DFT results

Calculations on KCeNi2As2 (P-3m1) with DFT-PBE yield a crystal density of 5.64 g cm⁻³, a decomposition energy ΔEd (compound minus competing phases) of 18 meV/atom, a cohesive energy of 4.14 eV per atom and a density of states at the Fermi level of 0.59 per eV per atom.

Calculations on KNbSe2 (P63mc) with DD-r²SCANH with spin-orbit coupling yield a theoretical energy gap of 1.23 eV.